formula  symmetry  case  functional  remark  result  lab value
tetragonal ferric arsenate (FeAsO$_4$)  I$\bar{4}$  -  r2SCAN+U  -  crystal density 3.03 g/cm³  FeAsO4 (monoclinic, P21/c): density 4.32 g/cm³ (single crystal, specific gravity)
rhombohedral SnSi$_2$N$_4$  R$\bar{3}$  -  HSE06  -  calculated E$_g$^dir 4.12 eV; calculated E$_{gap}$ with SO coupling 4.01 eV; crystal density 4.53 g/cm³; energy above the lowest-energy combination of other phases 113 meV/atom  -
hexagonal tungsten(VI) oxide (WO$_3$)  P6$_3$  -  r²SCAN  -  shear modulus 49 GPa; Young's modulus 111 GPa  -
AgMg2AlSe4  I-42m  (110) surface  r2SCAN+rVV10  -  specific surface energy 0.61 J/m^2  -
tetragonal barium nickel carbide BaNiC$_2$  I$\bar{4}$m2  -  GGA-PBEsol  -  formation energy per atom 0.03 eV atom⁻¹  -
hexagonal mercury zirconium nitride HgZr$_4$N$_3$  P6$_3$/mmc  (10$\bar{1}$1) surface  r²SCAN  -  specific surface energy 1.79 J/m^2  -
Cs2PtGe2  C2/c  no spin  r2SCAN+rVV10  -  crystal density 6.14 g/cm³; atomisation energy per atom 3.43 eV atom⁻¹; density of states at the Fermi energy 0.42 per eV per atom  -
monoclinic aluminum oxide Al$_{16}$O$_{23}$  C2  -  r2SCAN+rVV10  -  self-trapping energy of the hole polaron 1.49 eV; self-trapped hole level depth 2.94 eV  -
trigonal scandium hafnium mercury boride Sc$_3$HfHgB$_7$  P$\bar{3}$m1  (0001) surface  r²SCAN  -  specific surface energy 0.70 J/m^2  -
Na2GaAlO4  I-4  (100) surface  r²SCAN  -  specific surface energy 1.44 J/m^2  -
trigonal strontium zinc oxide (SrZnO$_2$)  P3$_1$21  -  r²SCAN  -  bulk modulus B$_0$ 102 GPa  -
hexagonal lithium iron(III) oxide (LiFeO$_2$)  P6$_3$mc  -  HSE06  -  calculated E$_g$^dir 2.85 eV; crystal density 4.14 g/cm³; energy above the lowest-energy combination of other phases 56 meV/atom  LiFeO2 (cubic, Fm-3m): density 4.368 g/cm³ (single crystal)
rhombohedral hafnium tantalum boride HfTaB$_4$  R3m  -  r²SCAN  -  net magnetization 0.00 μB/atom  -
monoclinic lanthanum(III) tungstate (La$_2$W$_3$O$_{12}$)  C2/c  -  r²SCAN  -  net magnetization 0.00 μB/atom  -
monoclinic strontium manganese hafnium sulfide SrMnHf$_2$S$_6$  C2/m  -  r²SCAN  -  shear modulus 26 GPa; Young's modulus 66 GPa  -
trigonal nickel chromium oxide Ni$_6$Cr$_2$O$_9$  P$\bar{3}$1m  -  HSE06  -  calculated E$_g$^dir 4.62 eV; crystal density 6.20 g/cm³; energy above the lowest-energy combination of other phases 38 meV/atom  -
tetragonal Pd$_6$AuAl intermetallic  I4$_1$/amd  -  r²SCAN  -  crystal density 11.91 g/cm³; energy above the lowest-energy combination of other phases 25 meV/atom; atomisation energy per atom 4.30 eV atom⁻¹; density of states at the Fermi energy 0.60 per eV per atom  -
Mg4Cd3Se2S5  I-4m2  -  r²SCAN  -  crystal density 3.62 g/cm³; energy above the lowest-energy combination of other phases 27 meV/atom; atomisation energy per atom 3.40 eV atom⁻¹  -
perovskite strontium hafnium sulfide  -  -  r2SCAN+rVV10  -  bulk modulus B$_0$ 81 GPa  -
Ag4Ru4O13  R-3m  -  r²SCAN  -  V/N 12.3 A^3/atom  -
hexagonal lanthanum yttrium silver fluoride LaY$_2$Ag$_3$F$_{12}$  P$\bar{6}$  (10$\bar{1}$0) surface  r²SCAN  -  specific surface energy 0.63 J/m^2  -
tetragonal Th$_{10}$Pt$_8$Sn$_5$ intermetallic  P4/mbm  -  r²SCAN  -  crystal density 12.64 g/cm³; energy above the lowest-energy combination of other phases 57 meV/atom; atomisation energy per atom 6.36 eV atom⁻¹; density of states at the Fermi energy 0.47 per eV per atom  -
rhombohedral LiBa$_2$Ag$_{16}$ intermetallic  R3m  -  r²SCAN  -  formation energy per atom -0.13 eV atom⁻¹  -
hexagonal hafnium aluminum carbide Hf$_3$Al$_3$C$_5$  P6$_3$/mmc  -  r²SCAN  -  V/N 11.9 A^3/atom  -
orthorhombic ordered InSb$_{0.5}$As$_{0.5}$  P2$_1$2$_1$2$_1$  -  r2SCAN+rVV10  -  V/N 30.7 A^3/atom  -
monoclinic manganese niobate (MnNb$_2$O$_6$)  P2$_1$/c  -  HSE06  -  calculated E$_g$ 3.88 eV  -
Ga3BO6  Pnma  interstitial H  the study of a defect (r2SCAN, against HSE06's band edges)  -  ΔE$_f$ of the defect at midgap under optimal growth conditions for its formation -0.10 eV  -
tetragonal ordered BeGe$_{0.4}$Si$_{0.6}$N$_2$  I$\bar{4}$  (101) surface  r²SCAN  may be polar  specific surface energy 3.07 J/m^2  -
cubic TiMn intermetallic  Pm$\bar{3}$m  hydrogen interstitial defect  r²SCAN  -  binding energy E$_b$ of one inserted H atom 0.38 eV; ΔV$_{rel}$(H_i) 1.0 Å^3; M$_{tot}$(host cell + one H atom) − M$_{tot}$(host cell) -1.07 μ_B; net magnetic moment reduction caused by one added H atom 1.07 μ_B  -
tetragonal strontium magnesium chloride SrMgCl$_4$  I4$_1$/a  -  r2SCAN+rVV10  -  crystal density 2.74 g/cm³; energy above the lowest-energy combination of other phases 32 meV/atom; atomisation energy per atom 4.05 eV atom⁻¹  -
rhombohedral ordered SnTe$_{0.5}$Se$_{0.5}$  R3m  -  r2SCAN+rVV10  -  net magnetization 0.00 μB/atom  -
cubic barium yttrium osmium oxide Ba$_2$YOsO$_6$  Fm$\bar{3}$m  -  r²SCAN  -  V/N 14.7 A^3/atom  -